{"formula": "Pr2Pd12As7", "sg": "P-3", "xc": "r2SCAN meta-GGA", "density [g/cm3]": 9.57, "energy relative to competing phases [meV atom⁻¹]": -6, "electronic DOS g(E_F) [per eV per atom]": 0.46}
{"formula": "monoclinic Li3LuBr6", "sg": "C2, no. 5", "xc": "r2SCAN meta-GGA", "density [g/cm3]": 4.30, "energy relative to competing phases [meV atom⁻¹]": 6, "cohesive energy (E_coh) [eV atom⁻¹]": 3.58}
{"formula": "TiTa2AlC2", "sg": "P63/mmc", "xc": "r2SCAN meta-GGA", "density [g/cm3]": 9.89, "energy relative to competing phases [meV atom⁻¹]": -12, "cohesive energy (E_coh) [eV atom⁻¹]": 7.31, "electronic DOS g(E_F) [per eV per atom]": 0.23}
{"formula": "orthorhombic CuHgTeI", "sg": "Pmma, no. 51", "xc": "r2SCAN meta-GGA", "density [g/cm3]": 6.77, "energy relative to competing phases [meV atom⁻¹]": 23, "cohesive energy (E_coh) [eV atom⁻¹]": 2.19}
{"formula": "orthorhombic MgSiN2", "xc": "r2SCAN+rVV10", "density [g/cm3]": 3.16, "energy relative to competing phases [meV atom⁻¹]": -215, "cohesive energy (E_coh) [eV atom⁻¹]": 5.48, "lab value": "density = 3.12 g/cm³ (X-ray density, X-ray powder diffraction)"}
{"formula": "trigonal Pd3Te4", "sg": "P-3m1, no. 164", "xc": "r2SCAN+rVV10", "density [g/cm3]": 8.68, "energy relative to competing phases [meV atom⁻¹]": 16, "cohesive energy (E_coh) [eV atom⁻¹]": 3.68, "electronic DOS g(E_F) [per eV per atom]": 0.48}
{"formula": "orthorhombic Sc4Ga3Ge", "sg": "Imm2, no. 44", "xc": "r2SCAN meta-GGA", "density [g/cm3]": 4.88, "energy relative to competing phases [meV atom⁻¹]": 7, "cohesive energy (E_coh) [eV atom⁻¹]": 4.31, "electronic DOS g(E_F) [per eV per atom]": 0.79}
{"formula": "CaMo2O4", "sg": "Fd-3m", "xc": "r2SCAN+U", "density [g/cm3]": 5.15, "energy relative to competing phases [meV atom⁻¹]": 34}
{"formula": "tetragonal Ca7Bi3O2", "sg": "I4/mmm, no. 139", "xc": "r2SCAN+rVV10", "density [g/cm3]": 5.25, "energy relative to competing phases [meV atom⁻¹]": 55, "cohesive energy (E_coh) [eV atom⁻¹]": 4.16, "electronic DOS g(E_F) [per eV per atom]": 0.34}
{"formula": "triclinic Au3V2O8", "sg": "P-1, no. 2", "xc": "r2SCAN+U", "density [g/cm3]": 7.43, "energy relative to competing phases [meV atom⁻¹]": 115, "electronic DOS g(E_F) [per eV per atom]": 0.07}
{"formula": "tetragonal MgAl2GeN4", "sg": "I-42m, no. 121", "xc": "r2SCAN meta-GGA", "density [g/cm3]": 3.89, "energy relative to competing phases [meV atom⁻¹]": 38, "cohesive energy (E_coh) [eV atom⁻¹]": 5.14}
{"formula": "PuIr3B2", "sg": "P6/mmm", "xc": "r2SCAN meta-GGA", "density [g/cm3]": 17.30, "energy relative to competing phases [meV atom⁻¹]": -3, "cohesive energy (E_coh) [eV atom⁻¹]": 6.84, "electronic DOS g(E_F) [per eV per atom]": 0.32}
{"formula": "beta-Li2TiO3", "xc": "r2SCAN meta-GGA", "density [g/cm3]": 3.46, "energy relative to competing phases [meV atom⁻¹]": -56, "cohesive energy (E_coh) [eV atom⁻¹]": 5.60, "lab value": "density = 3.42 g/cm³"}
{"formula": "trigonal Y3MgIn2", "sg": "P-3m1, no. 164", "xc": "r2SCAN meta-GGA", "density [g/cm3]": 5.42, "energy relative to competing phases [meV atom⁻¹]": 7, "cohesive energy (E_coh) [eV atom⁻¹]": 3.65, "electronic DOS g(E_F) [per eV per atom]": 0.53}
{"formula": "tetragonal ordered Ag2Te0.5Se2.5", "sg": "I4/m, no. 87", "xc": "r2SCAN meta-GGA", "density [g/cm3]": 7.24, "energy relative to competing phases [meV atom⁻¹]": 17, "cohesive energy (E_coh) [eV atom⁻¹]": 2.72, "electronic DOS g(E_F) [per eV per atom]": 0.45}
{"formula": "tetragonal CsPrTa2O7", "sg": "P4/mmm, no. 123", "xc": "r2SCAN meta-GGA", "density [g/cm3]": 7.21, "energy relative to competing phases [meV atom⁻¹]": 18}
{"formula": "rhombohedral Zr3N2", "sg": "R-3c, no. 167", "xc": "r2SCAN meta-GGA", "density [g/cm3]": 6.93, "energy relative to competing phases [meV atom⁻¹]": 31, "cohesive energy (E_coh) [eV atom⁻¹]": 6.91, "electronic DOS g(E_F) [per eV per atom]": 0.38}
{"formula": "trigonal BiInTe", "sg": "P-3m1, no. 164", "xc": "r2SCAN+rVV10", "density [g/cm3]": 6.86, "energy relative to competing phases [meV atom⁻¹]": 37, "cohesive energy (E_coh) [eV atom⁻¹]": 2.83, "electronic DOS g(E_F) [per eV per atom]": 0.04}
{"formula": "tetragonal AgCuAl2S4", "sg": "I-42m, no. 121", "xc": "rev-vdW-DF2", "density [g/cm3]": 3.70, "energy relative to competing phases [meV atom⁻¹]": 34}
{"formula": "tetragonal Sr3Nb2O7", "sg": "P42/mnm, no. 136", "xc": "r2SCAN meta-GGA", "density [g/cm3]": 5.55, "energy relative to competing phases [meV atom⁻¹]": 12, "cohesive energy (E_coh) [eV atom⁻¹]": 6.25, "electronic DOS g(E_F) [per eV per atom]": 0.21}
{"formula": "orthorhombic Sc4PtGe3", "sg": "Pmm2, no. 25", "xc": "r2SCAN meta-GGA", "density [g/cm3]": 6.42, "energy relative to competing phases [meV atom⁻¹]": 37, "cohesive energy (E_coh) [eV atom⁻¹]": 5.16, "electronic DOS g(E_F) [per eV per atom]": 0.59}
{"formula": "hexagonal GeSb4Te7", "xc": "r2SCAN+D4", "density [g/cm3]": 6.30, "energy relative to competing phases [meV atom⁻¹]": 4, "lab value": "density = 6.503 g/cm³ (trigonal, calculated from lattice parameters)"}
{"formula": "rhombohedral NdAg3Te3", "sg": "R-3, no. 148", "xc": "r2SCAN meta-GGA", "density [g/cm3]": 7.04, "energy relative to competing phases [meV atom⁻¹]": -1}
{"formula": "tetragonal TcFe5", "sg": "P4/mmm, no. 123", "xc": "r2SCAN meta-GGA", "density [g/cm3]": 8.62, "energy relative to competing phases [meV atom⁻¹]": 18, "cohesive energy (E_coh) [eV atom⁻¹]": 4.91, "electronic DOS g(E_F) [per eV per atom]": 0.60}